First-principles data

rhombohedral TiSn$_2$Se$_3$S$_3$ (space group R3, rhombohedral) / PET-OMat-S (machine-learned potential) (remark: doubtful: it includes the strain energy of another functional's geometry) / E$_{form}$ -0.57 eV atom⁻¹